Calculated properties

[r²SCAN+rVV10] (0001) surface of β-Si3N4 bearing 6.0 NH2 and 6.0 NH per square nanometer, band of the Mo-N stretch of N bonded to Mo and Si (mixed with the twist of NH2 bonded to two Si; Si-N stretch of N bonded to Mo and Si; one mode per cell) at the reacting site after the step N-H* + MoCl5 → N-MoCl4* + HCl, simulation cell of 1.5 nm² (remark: other bonds also changed, which the equation doesn't show; the product may have lower forms): mean length of the stretching bonds = 1.721 Å, Cartesian force constant between the bond's two atoms (along the bond) = 40.8 eV/Å², share of the named motion in the band = 37 %
[PBEsol] α-cristobalite SiO2(101) with 4.9 single silanols per nm², band of the Si-O stretch of OH bonded to Hf and Si (mixed with the torsion of OH bonded to Si; 2 modes per cell) at the reacting site before the step Hf-O-H* + AlMe3 → Hf-O-AlMe2* + CH4 (earlier: HfCl4 binds at O-H and loses Cl as HCl, then H2O replaces the grafted group's Cl with OH, releasing HCl (three times)), 1.6 nm² cell: mean length of the stretching bonds = 1.679 Å
[rev-vdW-DF2] a-InGaZnO4 (6.9 OH/nm²), band of the symmetric Si-C stretch of CH3 bonded to Si (one mode per cell) at the reacting site before the step O-H* + O-SiMe2(NMe2)* → (O)2SiMe2* + HNMe2 (earlier: SiMe2(NMe2)2 binds at O-H and loses NMe2 as HNMe2), simulation cell of 1.2 nm² (remark: one small patch, and a learned potential made the glass): mean length of the stretching bonds = 1.868 Å
[rev-vdW-DF2] (-111) facet of monoclinic HfO2 hydroxylated to 2.3 terminal and 2.3 bridging OH sites per nm², band of the O-H stretch of hydrogen-bonded OH bonded to two Hf (one mode per cell) at the reacting site before the step O-H* + GaEt3 → O-GaEt2* + C2H6, simulation cell of 1.3 nm²: mean length of the stretching bonds = 1.012 Å
[r²SCAN+rVV10] Si(110) with adsorbed H covering the rest of the surface, band of the antisymmetric Ge-H stretch of GeH3 bonded to Ge (2 modes per cell) at the reacting site after the step GeH4(g) → GeH3* + H* (at two bonded surface atoms (bare Ge and bare Ge)), simulation cell of 1.3 nm² (remark: the product may have lower forms): mean length of the stretching bonds = 1.528 Å, Cartesian force constant between the bond's two atoms (along the bond) = 15.8 eV/Å²
[PBEsol] Ru(0001) with 0.25 ML of O in hcp hollows, (2×2), band of the C-H stretch of CH3 bonded to three Ru (the higher in wavenumber of 2 such; one mode per cell) at the reacting site after the step AlMe3 → AlMe2* + Me*, simulation cell of 1.0 nm² (remark: the product may have lower forms): mean length of the stretching bonds = 1.111 Å
[PBEsol] uncovered (111) face of iridium, band of the antisymmetric C-H stretch of CH2 bonded to C and Ir (one mode per cell) at the reacting site after the step ZnEt* → Zn* + Et* (earlier: ZnEt2 dissociates at its bond to Et), simulation cell of 1.0 nm² (remark: the product may have lower forms): mean length of the stretching bonds = 1.104 Å
[r²SCAN+rVV10] uncovered (110) face of molybdenum, band of the C-H stretch of CH2 bonded to three Mo (the lower in wavenumber of 2 such; one mode per cell) at the reacting site after the step Me* → CH2* + H* (earlier: Me is adsorbed alone), simulation cell of 1.1 nm² (remark: the product may have lower forms): mean length of the stretching bonds = 1.150 Å, Cartesian force constant between the bond's two atoms (along the bond) = 18.6 eV/Å²
[rev-vdW-DF2] hydroxylated (111) surface of bixbyite Y2O3 with a bridging OH density of 3.1 nm⁻², band of the antisymmetric Si-C stretch of CH3 bonded to Si (mixed with the rock of CH3 bonded to Si; 2 modes per cell) at the reacting site after the step O-H* + SiMe3(NMe2) → O-SiMe3* + HNMe2, simulation cell of 1.9 nm² (remark: the product may have lower forms): mean length of the stretching bonds = 1.887 Å
[rev-vdW-DF2] (10-10) surface of AlN with one NH2 group bonded to each outermost aluminum and one hydrogen atom to each outermost nitrogen, band of the symmetric N-H stretch of NH2 bonded to Hf (2 modes per cell) at the reacting site before the step N-H* + N-Hf(NH2)3* → (N)2Hf(NH2)2* + NH3 (earlier: HfCl4 binds at N-H and loses Cl as HCl, then NH3 replaces the grafted group's Cl with NH2, releasing HCl (three times)), simulation cell of 0.9 nm²: mean length of the stretching bonds = 1.022 Å
[PBEsol] hydroxylated α-Al2O3(0001), with 15.3 bridging OH per nm², band of the C-C stretch of CH bonded to two C and Hf (mixed with the bend of CH bonded to two C and Hf; C-C stretch of CH3 bonded to C; the highest in wavenumber of 4 such; one mode per cell) at the reacting site after the step O-H* + Hf(MeCp)2Me(OMe) → O-Hf(MeCp)2(OMe)* + CH4, 1.4 nm² cell (remark: the product may have lower forms): mean length of the stretching bonds = 1.417 Å
[r²SCAN+rVV10] bare InAs(110), band of the As-Si stretch of Si bonded to As and three C (one mode per cell) at the reacting site after the step SiMe3(NMe2) → SiMe3* + NMe2*, 1.6 nm² cell (remark: the product may have lower forms): mean length of the stretching bonds = 2.368 Å, Cartesian force constant between the bond's two atoms (along the bond) = 7.3 eV/Å², share of the named motion in the band = 74 %